Computed values

Task: estimate the r2SCAN with a full core hole result for an O atom (neighbours Ga at 1.81 Å (which has 4 O), Zn at 1.90 Å (5 O), In at 2.23 Å (6 O); 3.4 Å from the defect) at an O vacancy (charge 0; the missing O was bonded to 2 In and 1 Ga; nearest metals In at 1.7 Å, In at 2.3 Å, Ga at 2.4 Å, Ga at 3.1 Å and Zn at 3.5 Å) in In-Ga-Zn oxide (amorphous, 3:1:2 metal atomic ratio) (convolved with a 1 eV broadening function, energies calibrated on the observed peak of ZnO) (remark: not checked against measurements; a learned potential made the glass; it may ionize in a larger cell).
Answer: peak cross-section of the O K-edge absorption (1st of 3 peaks) 0.86 Mb, peak cross-section of the O K-edge absorption (2nd of 3 peaks) 0.86 Mb and peak cross-section of the O K-edge absorption (3rd of 3 peaks) 0.46 Mb

Q: What does r2SCAN with a full core hole give for an O atom (neighbours Ga at 1.80 Å (which has 4 O), Ga at 1.87 Å (4 O), Ga at 1.91 Å (5 O)) in In-Ga-Zn oxide (amorphous, 1:2:1 metal atomic ratio) (quenched structure 1, no defects, broadening of 1 eV, energy axis shifted so the ZnO peak matches experiment) (remark: not checked against measurements; a learned potential made the glass)?
A: The peak cross-section of the O K-edge absorption (1st of 2 peaks) is 1.44 Mb and the peak cross-section of the O K-edge absorption (2nd of 2 peaks) is 0.63 Mb.

Q: What does r2SCAN with half a core hole give for an O atom (of a hydroxyl; neighbours In at 2.08 Å (which has 5 O), In at 2.19 Å (6 O); H at 0.970 Å; 0.97 Å from the defect) at interstitial H (charge +1; as a hydroxyl; nearest metals In at 2.6 Å, In at 2.6 Å, Ga at 2.8 Å, In at 2.8 Å and In at 3.2 Å) in amorphous In-Ga-O with In:Ga = 3:1 (convolved with a 1 eV broadening function, energies calibrated on the observed peak of ZnO) (remark: not checked against measurements; a learned potential made the glass; includes a lasting rearrangement of the glass)?
A: The peak cross-section of the O K-edge absorption (1st of 3 peaks) is 1.17 Mb, the peak cross-section of the O K-edge absorption (2nd of 3 peaks) is 0.93 Mb and the peak cross-section of the O K-edge absorption (3rd of 3 peaks) is 0.53 Mb.

Q: What does r2SCAN with a full core hole give for an O atom (neighbours Ga at 1.86 Å (which has 3 O), Ga at 1.94 Å (5 O), In at 2.07 Å (7 O); 3.32 Å from the defect) at an O vacancy (charge 0; the missing O was bonded to 1 In and 2 Ga; nearest metals Ga at 1.6 Å, In at 1.6 Å, Ga at 2.7 Å, Ga at 3.0 Å and In at 3.2 Å) in amorphous In-Ga-O with In:Ga = 1:1 (convolved with a 1 eV broadening function, energies calibrated on the observed peak of ZnO) (remark: not checked against measurements; a learned potential made the glass)?
A: The peak cross-section of the O K-edge absorption (1st of 3 peaks) is 0.74 Mb, the peak cross-section of the O K-edge absorption (2nd of 3 peaks) is 0.76 Mb and the peak cross-section of the O K-edge absorption (3rd of 3 peaks) is 0.99 Mb.

Task: estimate the r2SCAN with half a core hole result for an O atom (neighbours In at 2.03 Å (which has 4 O), In at 2.11 Å (6 O), In at 2.11 Å (6 O)) in In-Ga-Zn oxide (amorphous, 3:1:1 metal atomic ratio) (quenched structure 3, no defects, broadening of 1 eV, energy axis shifted so the ZnO peak matches experiment) (remark: not checked against measurements; a learned potential made the glass).
Answer: peak cross-section of the O K-edge absorption (1st of 4 peaks) 1.04 Mb, peak cross-section of the O K-edge absorption (2nd of 4 peaks) 0.67 Mb, peak cross-section of the O K-edge absorption (3rd of 4 peaks) 1.01 Mb and peak cross-section of the O K-edge absorption (4th of 4 peaks) 0.40 Mb

Q: What does r2SCAN with half a core hole give for an O atom (neighbours Zn at 1.88 Å (which has 3 O), Ga at 1.97 Å (4 O), Zn at 2.04 Å (4 O), Zn at 2.07 Å (4 O); 2.38 Å from the defect) at an O vacancy (charge +2; the missing O was bonded to 1 Ga and 3 Zn; nearest metals Ga at 2.1 Å, Zn at 2.4 Å, Zn at 2.4 Å, Zn at 2.6 Å and Zn at 2.9 Å) in amorphous In-Ga-Zn oxide (In:Ga:Zn = 1:3:6) (1 eV broadening, energy scale calibrated to ZnO's measured peak) (remark: not checked against measurements; a learned potential made the glass; includes a lasting rearrangement of the glass)?
A: The peak cross-section of the O K-edge absorption (1st of 2 peaks) is 0.98 Mb and the peak cross-section of the O K-edge absorption (2nd of 2 peaks) is 1.30 Mb.

Task: estimate the r2SCAN with half a core hole result for an O atom (neighbours Zn at 1.84 Å (which has 4 O), Ga at 1.88 Å (5 O), In at 2.14 Å (6 O); 2.32 Å from the defect) at an O vacancy (charge 0; the missing O was bonded to 1 In, 1 Ga and 2 Zn; nearest metals Ga at 1.6 Å, Zn at 1.9 Å, Zn at 2.5 Å, In at 2.5 Å and Ga at 3.5 Å) in amorphous InGaZnO4 (cooled at 3 K/ps) (1 eV broadening, energy scale calibrated to ZnO's measured peak) (remark: not checked against measurements; a learned potential made the glass).
Answer: peak cross-section of the O K-edge absorption (1st of 3 peaks) 1.00 Mb, peak cross-section of the O K-edge absorption (2nd of 3 peaks) 0.76 Mb and peak cross-section of the O K-edge absorption (3rd of 3 peaks) 0.81 Mb

Task: estimate the LAK with a full core hole on r2SCAN geometries result for an O atom (neighbours Ga at 1.94 Å (which has 5 O), Zn at 2.00 Å (5 O), In at 2.10 Å (5 O)) in In-Ga-Zn oxide (amorphous, 2:1:1 metal atomic ratio) (quenched structure 1, no defects, broadening of 1 eV, energy axis shifted so the ZnO peak matches experiment) (remark: not checked against measurements; a learned potential made the glass).
Answer: peak cross-section of the O K-edge absorption (1st of 3 peaks) 1.02 Mb, peak cross-section of the O K-edge absorption (2nd of 3 peaks) 0.71 Mb and peak cross-section of the O K-edge absorption (3rd of 3 peaks) 0.34 Mb